When a two-dimensional structure of Zr$_{3}$TaS$_{8}$ [R$\bar{3}$m, No. 166] (1 layer) is calculated with r²SCAN+D3(BJ)-ATM, the cleavage energy is 0.27 J/m2.
We ran rVV10 on a two-dimensional structure of Bi$_{5}$SbSe$_{3}$Te$_{6}$ [Cm, No. 8] (1 layer) and found that its cleavage energy is 0.40 J/m2.
We ran rev-vdW-DF2 on a two-dimensional structure of Tl$_{5}$InS$_{4}$ [C2/m, No. 12] (2 layers) and found that its cleavage energy is 0.35 J/m2.
We ran rVV10 on a two-dimensional structure of Sn$_{2}$HfF$_{8}$ [C2/m, No. 12] (2 layers) and found that its cleavage energy is 0.33 J/m2.
When a two-dimensional structure of In$_{2}$Sb$_{4}$Se$_{4}$Te$_{5}$ [Cm, No. 8] (2 layers) is calculated with r²SCAN+D3(BJ)-ATM, the cleavage energy is 0.26 J/m2.
We ran rVV10 on a two-dimensional structure of Hf$_{4}$PtS$_{10}$ [C2/m, No. 12] (1 layer) and found that its cleavage energy is 0.37 J/m2.
When a two-dimensional structure of CuS$_{2}$C$_{2}$O$_{6}$F$_{6}$ [P$\bar{1}$, No. 2] (2 layers) is calculated with r²SCAN+D4, the cleavage energy is 0.13 J/m2.
We ran rVV10 on a two-dimensional structure of PdCo$_{2}$Ta$_{4}$Se$_{12}$ [C2/m, No. 12] (1 layer) and found that its cleavage energy is 0.45 J/m2.
We ran rVV10 on a two-dimensional structure of Hf$_{2}$Ti$_{2}$VSe$_{10}$ [C2/m, No. 12] (2 layers) and found that its cleavage energy is 0.43 J/m2.
We ran LDA on a two-dimensional structure of TlCrO$_{2}$Cl$_{2}$ [Pmm2, No. 25] (1 layer) and found that its cleavage energy is 0.19 J/m2.
We ran rVV10 on a sheet of TiS2 [C2/m] (1 layer) and found that its cleavage energy is 0.40 J/m2.
We ran r²SCAN+D3(BJ) on a two-dimensional structure of ordered Zr$_{0.6}$Ti$_{0.4}$S$_{2}$ [C2/m, No. 12] (2 layers) (remark: doubtful) and found that its cleavage energy is 0.39 J/m2.
When a two-dimensional structure of InSeF [C2/m, No. 12] (2 layers) is calculated with HSE06+D3, the cleavage energy is 0.19 J/m2.
We ran r²SCAN+rVV10 on a two-dimensional structure of RuI$_{3}$ [R$\bar{3}$, No. 148] (2 layers) and found that its cleavage energy is 0.26 J/m2.
When a two-dimensional structure of LuHCl [R$\bar{3}$m, No. 166] (2 layers) is calculated with rVV10, the cleavage energy is 0.32 J/m2.
When a two-dimensional structure of Te$_{2}$O$_{3}$F$_{2}$ [P$\bar{1}$, No. 2] (1 layer) is calculated with HSE06+D3, the cleavage energy is 0.37 J/m2.
We ran r²SCAN+D4 on a two-dimensional structure of ordered GaSe$_{0.5}$S$_{0.5}$ [P2/m, No. 10] (1 layer) and found that its cleavage energy is 0.24 J/m2.
When a two-dimensional structure of TiSnS$_{3}$Se [Pm, No. 6] (2 layers) is calculated with rVV10, the cleavage energy is 0.39 J/m2.
We ran rVV10 on a two-dimensional structure of InSbTe$_{3}$ [Pnma, No. 62] (2 layers) and found that its cleavage energy is 0.38 J/m2.
When a two-dimensional structure of 12H-CdI$_{2}$ [P$\bar{3}$m1, No. 164] (2 layers) is calculated with r²SCAN+D3(BJ), the cleavage energy is 0.19 J/m2.
We ran r²SCAN+rVV10 on a two-dimensional structure of GeI$_{2}$ [P$\bar{3}$m1, No. 164] (4 layers) and found that its cleavage energy is 0.21 J/m2.
We ran MACE-MPA-0+D3(BJ) (machine-learned potential) on a sheet of W3MoS8 [Pm] (2 layers) and found that its cleavage energy is 0.50 J/m2.
We ran PET-OMat-S+D3(BJ) (machine-learned potential) on a two-dimensional structure of AsSeCl [C2/m, No. 12] (1 layer) and found that its cleavage energy is 0.27 J/m2.
We ran HSE06+D3 on a sheet of AuAsTe [Pca21] (2 layers) and found that its cleavage energy is 0.35 J/m2.